Calculated properties

| Formula | Space group | Case | Functional | Average DOS within approximately ±0.2 eV of the Fermi level [states/eV per atom] |
|---|---|---|---|---|
| ZrPdSn intermetallic | Pnma, No. 62 | (010) surface, d_slab = 9.0 Å | PBEsol | 0.844 |